Computed values

surface reaction AlCl3(ads) → AlCl2(ads) + Cl(ads) on Al/Ni-terminated NiAl(110) initially covered with CO at 8.5 per nm², cell cross-section 0.94 nm^2 by r2SCAN+rVV10//rev-vdW-DF2 (remark: the same calculation in rev-vdW-DF2 missed its lab check on clean surfaces' barriers; the barrier may be too high, as the path starts above the reactants' lowest state; the saddle has no imaginary mode on a rigid slab) → reaction barrier measured from the adsorbed reactant 0.53 eV
SiH3SiH2 adsorbate on delta-Ni2Si(100) indexed with b < a < c, Ni termination, precovered with PF3 at 2.9 nm⁻², cell cross-section 1.05 nm^2 by rev-vdW-DF2 (remark: this method missed its lab check on clean surfaces; the layer rearranges into a higher form than its reference, and a lower one may exist) → formation energy w.r.t. SiH4(g) + H2(g) -2.47 eV
Mg substituting for Ti at the coincidence interface of C54 TiSi2(001) with Si-terminated 3C-SiC(111), substituting for Ti 3.4 Å from the interface plane, one solute atom per 0.59 nm², matched at 3:7 surface cells, rotated by 10.7°, SiC strained by 1.6% and 1%, with a the shortest axis and c the longest by DFT-r2SCAN (remark: not checked against measurements; an idealized interface, with no sites tried inside the SiC) → segregation energy from substitutional solution in the TiSi2 bulk (negative when the solute is bound) -0.63 eV
CaTiO3 in the perovskite structure with 2 Y and 2 Al substituting for Ca and Ti, respectively, per 8 f.u., P1, one SQS, σij = 0, pseudocubic frame with a ≤ b ≤ c by DFT (LDA) (remark: the same calculation in r2SCAN+rVV10 missed its lab check; the perovskite cell's tilts and polarity may come from its cation order; the cell is polar, so this may be a frozen ferroelectric's response) → proportion of the ionic dielectric response along b arising from the soft phonon 0.21
Sb on Ta's site in amorphous Ta50C25N25, mean over sites by DFT-r2SCAN (remark: not checked against measurements; a learned potential made the glass; some hops differ from the host atom's; only 1 site gave a value; sites were chosen for an easy hop of the host's atom) → vacancy binding energy, Eb, with a neighbouring Ta vacancy (positive if attractive) 0.36 eV, vacancy-assisted diffusion activation energy measured from the Ta self-diffusion value (difference of migration barriers, less the binding to the vacancy) -0.81 eV
the aqueous cleavage of the Si-O bond of Si(OH)3-OSiH3 (a cluster model of SiO2) by H3PO4 with H3O⁺, 3 further explicit waters, etchant at 1 mol/L, its parts already together, associative path by ωB97M-V/SMD//B3LYP-D4 (remark: this method missed its lab check) → Gibbs free energy of the reactant complex relative to the separated reactants at 25 °C 20.5 kJ/mol, free energy of TS1 with respect to the isolated reactants at 25 °C (Si–O formation with 2 H transfers) 68.4 kJ/mol, free-energy difference at 25 °C (first intermediate, an adduct, minus separated reactants) 55.1 kJ/mol, free energy of the hydrogen-transfer transition state TS2 with respect to the isolated reactants at 25 °C 75.4 kJ/mol, Gibbs free energy of the second intermediate (adduct) relative to the separated reactants at 25 °C 68.0 kJ/mol, Gibbs free energy change from the isolated reactants to the third transition state (coupled Si-O cleavage and H transfer) at 25 °C 71.4 kJ/mol
single oxygen vacancy near the interface between (100)-oriented orthorhombic HfO2 and the amorphous SiO2 beneath it, site 0.4 Å deep in the orthorhombic HfO2 layer from interface 2, bound to 2 Hf atoms by DFT-HSE06 (remark: one site in one model) → total spin magnetic moment (q = -2) 0.00 Bohr magnetons, minimum hafnium–hafnium separation across the vacancy in the -2 charge state 3.01 Å
HCl adsorbed on Si-terminated tetragonal WSi2(112) precovered with 12.1 F per nm², 1.24 nm² cell by rev-vdW-DF2 (remark: this method missed its lab check on clean surfaces; the surface itself rearranges; the layer has a lower arrangement that the search missed; the search may have missed a lower arrangement of the layer; may include a further rebuilding of the surface) → adsorbate binding energy (negative = attractive) -0.25 eV, adsorption energy relative to that on the clean surface (positive = destabilized) 0.02 eV
In/β-Si3N4(0001) (single adatom, clean surface) by transition-state theory on HSE06//r2SCAN+rVV10 (remark: the same calculation in r2SCAN+rVV10 missed its lab check on barriers; the adatom is metastable, as it's lower once it enters or rearranges the surface; the surface is metastable, as it has a lower form; the prefactor is assumed, and may be tenfold off) → hopping rate per path in the easiest direction at 25 °C 12 s⁻¹, hopping rate per path in the easiest direction at 100 °C 3400 s⁻¹, hopping rate per path in the easiest direction at 250 °C 2.3e+06 s⁻¹, hopping rate per path in the easiest direction at 400 °C 9.1e+07 s⁻¹
protolysis of Ta(C5H5)(CO)4 with N2H4 in the gas phase, yielding Ta(NH2NH)(CO)4 + CpH by PW6B95-D3(BJ)//ωB97X-D3(BJ) (remark: the same calculation in ωB97M-V missed its lab check on activation energies; the saddle lies below the separated products) → singlet TS enthalpy relative to isolated reactants (T = 298 K) 130.4 kJ/mol
TaN (44-81) twin boundary (WC type) by PBEsol + Landauer transport (remark: the same calculation in r2SCAN missed its lab check on pure metals' clean boundaries; a lower structure may exist; sensitive to the cell, as the crystal has few channels) → RA_↑ 127 fΩ m², spin-down RA product 122 fΩ m²
clean (-111) face of HfO2 in the monoclinic phase, N atom (in C2H6N; bonded to 2 C, and to Hf of the surface) of the adsorbed product of the step Zr(NMe2)4 → Zr(NMe2)3* + NMe2*, coverage = 0.76/nm2 by PBEsol ΔSCF on r2SCAN+rVV10 geometries (remark: not checked against measurements; the product may have lower forms) → N 1s core-electron binding energy shift (ΔCEBE) from N attached to 2 C and one Zr in gaseous Zr(N(CH3)2)4 -0.71 eV
Si(100)-(2×1) with two F atoms per dimer, one at each end, Si atom (in C6H15O3Si; bonded to 3 O, and to F of the surface) of reacted Si(OEt)4 (split into C6H15FO3Si (with F from the slab, with no bond to the surface) and C2H5O (on Si)), coverage = 0.85/nm2 by PBEsol ΔSCF on r2SCAN+rVV10 geometries (remark: its lab check passed, but had no case like this; other products may be lower) → Si 2p3/2 core ionization energy (relative to the vacuum level of the surface with no adsorbate, calibrated using one experimental peak) 107.88 eV, XPS chemical shift of Si 2p3/2 from the substrate component 2.25 eV
LiF surface with (100) orientation, reaction Li* + F* + Hdmae(g) → Li vacancy + Li(dmae)(g) + HF(g) (dmae = 2-dimethylaminoethoxide) at a top Li atom (originally bonded to 5 F), 1.18 nm^2 surface supercell by r2SCAN+rVV10 (remark: this method missed its lab check on which materials etch) → overall reaction energy per removed atom 4.52 eV
Ru2Al3 (I4/mmm), free-standing 0.75 nm diameter [100] nanowire, 10 atoms per repeat, as Al6Ru4, 300 K, current along the wire, by projection on atomic spheres by DFT-r2SCAN (remark: magnetic here, unlike the bulk, perhaps spuriously; functionals differ widely on its moments; another spin state competes) → proportion of the total ballistic conductance G_bal on atoms with reduced coordination 99.0 %
vacant In site close to the coherent, pseudomorphic In0.5Ga0.5As/InP(001) interface, 8.1 Å into the In0.5Ga0.5As from interface 1, at a site bonded to 4 As, Fermi level at the VBM of In0.5Ga0.5As, against tetragonal In by DFT-r2SCAN (remark: one site in one model; the defect moves or rebonds away from this site; not converged with the cell's size; not checked against measurements) → defect formation energy E_f for q = +1 3.08 eV